unsupported 6-cation-layer Hf₀.₅Zr₀.₅O₂ (101) slab cleaved from the tetragonal P42/nmc phase, indexed on a 3.6 × 3.6 × 5.2 Å cell, Hf and Zr in alternate planes, bare, doped with 2 Nd for Hf and 1 O vacancy per 45 Å² cell, dopants in the outermost cation layer
functional: r²SCAN on r²SCAN+rVV10 geometries
remark: not checked against measurements; the doped film is only metastable
ΔE_sol for host + hexagonal Nd₂O₃ → Nd-doped host + monoclinic HfO₂: -1.072 eV per Nd
Δ(E_vac,near − E_vac,far) on doping (faces near to and far from the dopants): -0.26 eV

slab model of the orthorhombic Pca21 ZrO₂ (100) surface (free-standing, 6 cation layers), polar axis c, 1×2 cell, bare, doped with 2 Nd for Zr and 1 O vacancy per 51 Å² cell, dopants in the middle layers
functional: r²SCAN on r²SCAN+rVV10 geometries
remark: not checked against measurements; the doped film is only metastable
ΔE_sol for host + hexagonal Nd₂O₃ → Nd-doped host + monoclinic ZrO₂: 0.711 eV per Nd
absolute change on doping in the vacuum-level difference between the two faces: 0.41 eV